Simulation summary

formula, symmetry, case, theory, remark, result
low quartz (O2Si), -, "S dopant on an O site adjacent to a B dopant on a Si site, charge 0, spin 1/2, about C1 symmetry, nucleus: O with 1 B at 1.37 Å and 1 Si at 1.60 Å, 2.96 Å from the atom with the most spin", r²SCAN on HSE06 geometries, in a test radical the isotropic part was over 25% off the all-electron value, isotropic ¹⁷O hyperfine coupling a -5.31 MHz; axial ¹⁷O hyperfine coupling b (A∥ = a + 2b) -4.69 MHz
"In-Ga-Zn oxide (amorphous, 1:3:2 metal atomic ratio)", -, "O atom (bonded to 1 In and 3 Zn at 1.94 to 2.17 Å), pristine, quenched model 8", LAK on r²SCAN geometries, such values missed their lab check; a learned potential made the glass, quadrupole coupling C_Q of ¹⁷O -2.49 MHz
Mo(110)/BCC Ta(110) coincidence interface doped with Cl, -, "on the Mo site 0.8 Å from the interface, 1 solute atom per 0.63 nm², 9:8 surface cell match, 19.5° rotation, Ta strained by 1.1% and 1.1%", DFT-r2SCAN, "not checked against measurements; an idealized interface, with no sites tried inside the Ta; an atom of the conductor has entered the other material", segregation energy from a substitutional site in bulk Mo (negative if bound) -0.34 eV
defect complex V_O + 2 H near the heterointerface of an amorphous ZrO2 film on amorphous Al2O3, -, at a depth of 0.1 Å in amorphous Al2O3 from interface 1, HISS, one site in one model; shallow levels aren't counted; the passivant doesn't stay bonded at the defect; the defect moves or rebonds away from this site; a nearby site is lower; a lower state of another sort isn't counted; its depth differs with its charge, stable charge with the Fermi level at the VBM of amorphous ZrO2 4 e; stable charge with the Fermi level at the CBM of amorphous ZrO2 0.00 e
"In-Ga-Zn oxide (amorphous, 2:1:3 metal atomic ratio)", -, "In atom (bonded to 6 O; 3.60 Å from the defect) at interstitial H (charge +1; as a hydroxyl; nearest metals Zn at 2.3 Å, Ga at 2.5 Å, Ga at 2.6 Å, In at 2.6 Å and In at 2.9 Å)", LAK on r²SCAN geometries, "such values missed their lab check, which had only other elements; a learned potential made the glass; the sign means little, as η is near 1", quadrupole coupling C_Q of ¹¹⁵In -177 MHz
bare Ge(100) in the p(2×2) buckled-dimer reconstruction, -, "C atom (bonded to 3 H and S) of intact adsorbed MeSH, coverage = 0.78/nm2", r²SCAN+rVV10, -, bond length C-H 1.09 Å; bond length C-S 1.81 Å; height above the adsorbate-free surface's top heavy atom 1.5 Å
hydroxyl-covered monoclinic HfO2(-111) with OH densities of 2.3 nm⁻² (terminal) and 2.3 nm⁻² (bridging), -, "C atom (bonded to 3 H and Hf) of intact adsorbed HfCp2Me2, coverage = 0.76/nm2", r²SCAN on r²SCAN+rVV10 geometries, -, "Bader charge of C (ground state) -0.40 e; Bader charge of C (with the core hole, counting its charge) -1.25 e; adsorbate's gain of Bader electrons with the core hole (which overstates the charge transfer) 0.11"
ordered Hf0.5Zr0.5O2, No. 7, "Ti dopant on a Hf site adjacent to a F dopant on an O site, polar orthorhombic phase, Hf and Zr in alternate (001) planes, charge 0, spin 1/2, on the O site with 2 Hf and 1 Zr at a mean 2.11 Å, about C1 symmetry, nucleus: Ti with 6 O at 2.02 to 2.43 Å and 1 F at 2.15 Å, part of the defect and with the most spin", PBEsol on HSE06 geometries, not checked against measurements, quadrupole coupling eQVzz/h of ⁴⁷Ti 40.8 MHz
"GaN(0001), with OH on three in four of the top Ga atoms and H2O on the rest", -, "F atom (in C5HF6O2, which has no bond to the surface; bonded to C; one of 6 alike) of reacted hexafluoroacetylacetone (enol) (split into C5HF6O2 (with no bond to the surface) and H (on O)), coverage 0.95 per nm²", r²SCAN+rVV10, "the slab has an unscreened polarization field; the surface is metastable, as it has a lower form; other products may be lower", bond length F-C 1.34 Å; height above the adsorbate-free surface's top heavy atom 3.3 Å
"TiN(111), with a full layer of NH in the places of the next N", -, "O atom (bonded to H, and to Ti of the surface) of intact adsorbed OH, coverage 1.08 per nm²", RPBE ΔSCF on r²SCAN+rVV10 geometries, "its lab check passed, but had no case like this; an idealized termination; a bond of the surface opens", "core-level O 1s binding energy (from the Fermi level, calibrated to one measured line) 532.20 eV"
trigonal NTa2, No. 162, S bound to the Ta vacancy, PBEsol on rescaled r²SCAN geometries, "not checked against measurements; the lowest interstitial has a host atom off its site, which may take a high barrier to reach; in the undisturbed crystal it would dissolve less, bind to vacancies more strongly and perhaps move faster", log10 of the vacancies per host atom needed to trap half of the S (100 °C) -39.9; log10 of the vacancies per host atom needed to trap half of the S (400 °C) -22.5; log10 of the vacancies per host atom needed to trap half of the S (800 °C) -14.4
amorphous gallium zinc oxide with an atomic Ga:Zn ratio of 2:1, -, "Zn atom (with a share of the trapped electrons; neighbours O at 2.01, 2.10 and 2.11 Å; nearest metal Ga at 2.40 Å; 1.58 Å from the defect) at an O vacancy with one H 2.5 Å away (charge -1; as H on metal; the missing O was bonded to 2 Ga and 2 Zn; the metals nearest to the vacant site are Zn at 1.6 Å, Ga at 2.1 Å, Ga at 2.2 Å, Zn at 2.4 Å and Ga at 3.6 Å)", DFT-r2SCAN, a learned potential made the glass; metals trap two of the electrons, gain of s electrons in the atom's sphere (relative to the same atom without the defect) 0.14